Calculated properties

Within r2SCAN meta-GGA, an O vacancy holding one H (charge +1) in amorphous InGaZnO4 (remark: not checked against measurements; a learned potential made the glass; without the cell's charged background, about 0.2 eV higher per unit of positive charge; with the core hole its sign may differ; some sites aren't minima in HSE06; some sites include a lasting rearrangement of the glass) is found to have an initial-state ΔE_B(O 1s) (mean for the defect's O neighbors within 4 Å, referenced to the same atoms in the defect-free cell, averaged over 48 sites) of 0.11 eV, a defect-induced change in the average initial-state 1s binding energy of the same oxygen atoms within 4 Å of the defect (minimum across 48 sites) of -0.05 eV and an initial-state O 1s BE shift (avg. over O within 4 Å of the defect vs. same atoms without it, max. of 48 sites) of 0.26 eV.

The reaction WF6 → WF5* + F* at a full inhibitor layer of bis(dimethylamino)dimethylsilane (bound by SiMe2(NMe2)2 + H* → SiC4H12N* + C2H7N; 2.1 per nm²) on amorphous SiO2 with 4.1 OH per nm² (1.45 nm² cell, gas at 10 Pa) was studied in transition-state theory on rev-vdW-DF2//r2SCAN+rVV10 (remark: not checked against measurements; an unconfirmed saddle; one patch of a glass that a learned potential made; the slab has a lower form; with estimated vibrations), where its log10(k/s⁻¹) from the adsorbed state at 400 °C equals -1.6.